First-principles data

rev-vdW-DF2 predicts that a neutral Se-on-Mo antisite in MoNbS2Se2 in P-6m2 (supercell of 24 atoms) has a density of states within about 0.4 eV of the Fermi level of 0.570 states/eV per atom.
PET-MAD-S 1.6 (machine-learned potential) gives the (110) surface of ReTe2 in Pa-3 (9.2 Å film) a surface energy of 1.0 J/m².
PBE gives a (100)-oriented MnP-type PdGe surface in Pnma (slab thickness = 5.9 Å) a mean distance to the nearest neighbour of 2.538 Å, a distance between the film's outermost nuclei of 4.916 Å and a shortest distance between two atoms of 2.532 Å.
PBE gives a (10-10) film of TiS (about 8 Å thick) a density of states within about 0.2 eV of the Fermi level of 1.207 states/eV per atom.
SevenNet-l3i5 (machine-learned potential) gives a neutral vacancy on the Sn sublattice (site 1 of 2) in SnSi2Ge3 in P3m1 (36-atom simulation cell, with respect to the elemental phases) a defect formation energy of 1.2 eV.
WC gives a (001)-oriented ZnSeO4 surface in P2/c (slab thickness = 7.2 Å) (remark: doubtful: the cells may differ in a second way, such as a distortion that only some of them made, so their differences needn't come from the stated change) an ionization potential of 8.0 eV.
PET-OMat-S+D3(BJ) (machine-learned potential) gives Y2ScIn3N6 in C2 a shear modulus (Hill average) of 96.12 GPa, a Young's modulus (Hill average) of 241.3 GPa and a Poisson's ratio (Hill average) of 0.255.
PBE gives a (0001)-oriented D019 Co3W surface in P6_3/mmc (slab thickness = 4.1 Å) a work function of 5.0 eV.
WC gives Na3AsP2H18 in P-3m1 (remark: doubtful: it includes the strain energy of another functional's geometry) an energy of mixing from NaPH6 and NaAsH6 in the R-3m structure of 2.609 meV/atom.
PET-OMat-S (machine-learned potential) predicts that Pt2HfSe5Te in Cm (remark: doubtful: it relaxed to a cell whose proportions differ from the given one's by over 8%) has a shear modulus (Hill average) of 9.37 GPa, a Young's modulus (Hill average) of 23.47 GPa, a Poisson's ratio (Hill average) of 0.253, a longitudinal speed of sound in a polycrystal of 1.947 km/s, a transverse speed of sound in a polycrystal of 1.120 km/s and an elastic Debye temperature of 123.5 K.
HSE06@PBE gives a sheet of HfSn2S6 in R-3 (2 layers) a calculated band gap of 1.9 eV.
r2SCAN predicts that Zn4SeS3 in P-43m has a lattice constant a of 5.458 Å.
r2SCAN gives a neutral vacancy on the Al sublattice (site 3 of 5) in Al5GaP6 in P3m1 (36-atom simulation cell, with respect to the elemental phases) (remark: doubtful: it includes the strain energy of another functional's geometry) a defect formation energy of 5.6 eV.
PBE predicts that Al substituting for Ni (next to 6 Co, 4 Fe and 2 Ni) in Fe2Co3Ni3 in Fmmm (16.7% Al) has a density of states within about 0.4 eV of the Fermi level of 0.913 states/eV per atom, a spin polarisation near the Fermi level of -41.37 %, a net spin moment of the cell of 21.93 μB and a largest spin moment on one atom of 2.600 μB.
EAM (force field) gives a (001)-oriented Ag2Mg surface in Cmcm (slab thickness = 9.5 Å) a surface energy of 0.7 J/m².
MACE-MPA-0 (machine-learned potential) predicts that Zn4SnGeSi2N8 in P1 has a volume of 12 Å³ per atom.